We ran r²SCAN+rVV10 on a surface Ti atom (bonded to 5 N, and to F of the adsorbate; 0.1 Å below the adsorbate-free surface's top heavy atom) beside intact adsorbed CF3 on clean TiN(100) surface (coverage = 0.86/nm2) and found that its shortest Ti–N bond length is 2.05 Å, its length of the longest titanium–nitrogen bond is 2.13 Å and its d(Ti–F_ads) is 2.24 Å.
We ran r²SCAN+rVV10 on a Ti atom (in C8H25N4Ti; bonded to 4 N, and to O of the surface) of reacted Ti(NMe2)4 (turned into C8H25N4Ti (with H from the slab, on O)) on TiO₂(001) (anatase, hydroxylated, terminal OH at 4.7 nm⁻²) (coverage = 0.78/nm2) (remark: the real surface's full reconstruction is left out; other products may be lower) and found that its shortest Ti–N bond length is 1.86 Å, its length of the longest titanium–nitrogen bond is 2.21 Å, its adsorbate–substrate bond distance d(Ti–O) is 2.14 Å and its height along the surface normal, measured from the adsorbate-free slab's topmost heavy atom is 2.1 Å.